Calculated properties

When migration of the beryllium interstitial in diamond-cubic Ge in Fd3̄m, No. 227 (path: the lowest for long-range travel, charge +2) is calculated with PBEsol (remark: the same calculation in r2SCAN missed its lab check), the ΔP_iso, saddle minus orientation-averaged ground state, positive when expanding the crystal is -1.2 eV.